Calculated properties

Formula  Case  Functional  Remark  log10 k (Eyring, per bond, k in s⁻¹, 80 °C, 1 M etchant)
cleavage of the Si–N bond of the silicon nitride cluster model Si(NH₂)(OH)₂-NH₂ by HF in aqueous solution  3 further explicit waters, etchant at 1 mol/L, associative path  LC-ωPBE-D3(BJ)/SMD//B3LYP-D4  this method missed its lab check; the change with temperature is unreliable; ωB97M-V's Si-N barriers are far below those from measured etch rates  8.6